Computed values

BiMgKF₆ (P312), P = 3 GPa by HSE06 -> calculated minimum direct band gap 5.958 eV, reciprocal of the direction-averaged inverse hole effective mass 4.541 m_0
CuAuPt₄Co₂ (P4mm), biaxially strained by +1.5% in the (110) plane by PBEsol -> density of states N(E) averaged over approximately EF ± 0.2 eV 0.885 states/eV per atom, spin polarization ratio near the Fermi energy -47.04 %, largest single-site spin moment (m_max) 1.970 μB, E(ε) − E(0) 4.655 meV/atom, mean in-plane stress σ∥ (positive = tensile) 3.416 GPa
BiSnCuSb (Pm) by LDA (remark: doubtful: it includes the strain energy of another functional's geometry) -> heat of formation 0.30 eV per atom
Nb₃TiB₂Sn₂ (P3m1), at the lattice parameters of Nb₃TiC₂Sn₂ by PBEsol -> bulk elastic modulus 185 GPa
L10 NiFe (P4/mmm), +1.5% uniaxial strain along [100] by EAM (force field) (remark: not the ground state) -> E(ε) − E(0) 1.498 meV/atom, σ_uniaxial (tensile > 0) 2.908 GPa
Fe₂Lu₂O₃Se₂ (I4/mmm) by PBEsol -> calculated band gap Eg 0.00 eV
CsIH₆ (R3̄m) by PET-MAD-S 1.6 (machine-learned potential) (remark: without LO-TO splitting) -> highest Γ-point phonon frequency 1540 cm-1
GaIn₃N₃Sb (P3m1) by r²SCAN+rVV10 -> density of states N(E) averaged over approximately EF ± 0.2 eV 0.179 states/eV per atom